First-principles data

Calculations on CuPt-ordered InAs0.5Sb0.5 in R3m, #160 ((11-20) biaxial strain, ε = +0.8%) with DFT (PBEsol) yield an out-of-plane strain ε_⊥ for the (11-20) orientation of -0.580 %.

Calculations on RbKCl2 in P4/mmm (-0.8% uniaxial strain along [001]) with DFT (PBE) yield a static dielectric constant of 9.3.